At the HSE06 level, MgGa2Te3Se (P1) (remark: doubtful: it includes the strain energy of another functional's geometry) shows an energy of mixing from MgGa2Te4 and MgGa2Se4 in the I-4 structure of 8.580 meV/atom.